LAK on r²SCAN geometries run on glassy InGaZnO4, O atom (bonded to 2 In and 1 Ga; 3.44 Å from the defect) at interstitial H (charge +1; as a hydroxyl; nearest metals Zn at 2.2 Å, Ga at 2.4 Å, In at 2.7 Å, Ga at 2.8 Å and In at 2.9 Å) (remark: such values missed their lab check; a learned potential made the glass) finished: nuclear quadrupole coupling constant C_Q of ¹⁷O = 5.49 MHz